Computed values

* BeAlGaO4 (space group P21/m, no. 11): DFT (PBEsol) (remark: doubtful: it includes the strain energy of another functional's geometry) E_mix (ref. BeGa2O4 and BeAl2O4, both P21/m) 6.476 meV atom⁻¹